Calculated properties

According to LAK on r²SCAN geometries, an O atom (bonded to 1 In, 1 Ga and 1 Zn; 3.28 Å from the defect) at interstitial H (charge -1; as H on metal; nearest metals In at 1.9 Å, In at 2.3 Å, Ga at 3.2 Å, In at 3.2 Å and In at 3.3 Å) in low-density a-InGaZnO4 model with ρ = 5.53 g·cm⁻³ (remark: such values missed their lab check; a learned potential made the glass; usually not the lowest form at this charge) has an electric quadrupole coupling constant C_Q of the O-17 nucleus of 5.46 MHz.
According to r2SCAN, an O atom (bonded to 1 In, 1 Ga and 1 Zn; 3.14 Å from the defect) at an O vacancy (charge +2; the missing O was bonded to 1 In, 1 Ga and 2 Zn; nearest metals Zn at 2.1 Å, In at 2.5 Å, Ga at 2.6 Å, Zn at 2.7 Å and Zn at 3.5 Å) in amorphous indium gallium zinc oxide with an atomic ratio of In:Ga:Zn = 4:2:3 (remark: such values missed their lab check; a learned potential made the glass; includes a lasting rearrangement of the glass) has an electric quadrupole coupling constant C_Q of the O-17 nucleus of 6.09 MHz and an asymmetry parameter η of the electric field gradient tensor of 0.24.
According to r2SCAN, an O atom (bonded to 2 In and 1 Zn; 3.16 Å from the defect) at an O vacancy holding two H (charge 0; as two H on metals; the missing O was bonded to 4 In; nearest metals In at 1.9 Å, In at 2.4 Å, In at 2.6 Å, In at 3.5 Å and In at 3.6 Å) in amorphous indium gallium zinc oxide with an atomic ratio of In:Ga:Zn = 2:1:1 (remark: such values missed their lab check; a learned potential made the glass; includes a lasting rearrangement of the glass) has an electric quadrupole coupling constant C_Q of the O-17 nucleus of 4.94 MHz and an asymmetry parameter η of the electric field gradient tensor of 0.21.